{"compound": "gaseous WClBr4⁺", "system": "singlet, cation of: tetrabromochlorotungsten", "method": "ωB97X-D3(BJ)", "widest angle at tungsten between W–Br and W–Cl bonds [°]": 180}